Computed values

Within r²SCAN+rVV10, a C atom (in C2H8NSi; bonded to 3 H and C) of the adsorbed product of the step O-SiH2(NEt2)* → O-SiH2(NHEt)* + CH2=CH2 (earlier: SiH2(NEt2)2 binds at O-H and loses NEt2 as HNEt2) on α-cristobalite SiO2(101) with 4.9 single silanols per nm² (coverage 0.61 per nm²) (remark: the product may have lower forms) is found to have a bond length d(C-H) of 1.09 Å, a bonded C–C distance of 1.52 Å and a height along the surface normal, measured from the adsorbate-free slab's topmost heavy atom of 1.9 Å.